Calculated properties

[r²SCAN] SrMgAl [#74]: CIE L* = 83, redness (a*) = 1, CIE 1976 b* coordinate = 7, metric chroma C*_ab = 7
[r²SCAN shifted to the HSE06 gap] Li₂Sr₂ZrS₅ [#12]: refractive index at 589 nm in a direction 20° from the a axis = 2.39, index of refraction for b-polarized light (589 nm) = 2.59, refractive index at 589 nm at 50° to the c axis = 2.60